Simulation summary

SevenNet-l3i5 (machine-learned potential) gives Ti2NbCN2 (space group #71) a shear modulus (Hill average) of 151.2 GPa and a Young's modulus (Hill average) of 384.7 GPa.
DFT-PBEsol gives Sn5SiGe6 (space group P3m1) a bulk modulus of 55 GPa.
HSEsol gives the (0001) surface of quartz (SiO2) (space group #154) (film thickness 7.4 Å) an ionization energy of 9.74 eV. When SiO2 (amorphous) is measured, the ionisation energy is 9.4 eV.
DFT-PBE predicts that the (100) surface of TiVGeSi3 (space group C2) (4.2 Å film) has a work function of 4.37 eV.
rev-vdW-DF2 predicts that a bismuth atom occupying a tin lattice site (BiSn) in SnMoSe4 (space group #187) (1 of 4 replaced) has a lattice constant a of 3.493 Å, a lattice constant c of 13.21 Å, a mean distance from the doped site to its 6 nearest neighbours of 2.847 Å and a change in volume per atom of 1.510 %.
r2SCAN+D3(BJ) predicts that a bromine atom occupying a selenium lattice site (BrSe) (site 1 of 4) in MoSeTe (space group #6) (1 of 8 replaced) has a density of states within about 0.4 eV of the Fermi level of 0.291 states/eV per atom.
DFT (LDA) gives ordered Zr0.5Hf0.5O2(010) (space group #59) (film thickness 5.3 Å) a surface energy of 2.06 J/m2.
SCAN gives ordered Ga0.75Al0.25P (space group #38) a hole mass (harmonic mean over directions) of 0.253 m_e.
PET-OMat-S (machine-learned potential) predicts that the (010) surface of Tl2BiSbSe4 (space group C2/m) (4.2 Å film) has a surface energy of 0.13 J/m2.
WC predicts that an arsenic atom occupying a germanium lattice site (AsGe) (site 1 of 3) in Sn2Si2CGe3 (space group #160) (1 of 12 replaced) has a density of states within about 0.4 eV of the Fermi level of 0.163 states/eV per atom.
PBEsol+D3(BJ) gives InAlGa2O6 (space group #146) (remark: doubtful) a hole mass (harmonic mean over directions) of 1.601 m_e.
DFT-PBEsol predicts that MoSiC2 (space group #156) has a density of states within about 0.4 eV of the Fermi level of 0.396 states/eV per atom.